formula  system  functional  remark  change from spin-orbit coupling in the Fermi level's depth in the band (undoped host with as many holes in rigid bands) [eV]
zinc-doped InAs (F-43m) with a dopant concentration of 6.6×10²⁰ atoms/cm³ (3.7% of the indium replaced)  periodic dopants (q = 0), undoped r2SCAN+rVV10 cell  r²SCAN  not checked against measurements  0.097